In experiments on Pt2Si (I4/mmm), the formation enthalpy is -213.4 kJ/mol. r²SCAN gives Pt2Si [P-62m] (remark: doubtful: it includes the strain energy of another functional's geometry) an energy of formation of -0.6 eV per atom.
PET-OMat-S (machine-learned potential) predicts that RuTaN2 [P-3m1, no. 164] has an energy of formation of -0.3 eV per atom.
LDA gives Cd6As3Sb [R-3m, no. 166] an energy of formation of 0.2 eV per atom.
WC gives Ta4B3 [R3m, no. 160] (remark: doubtful: it includes the strain energy of another functional's geometry) an energy of formation of -0.5 eV per atom.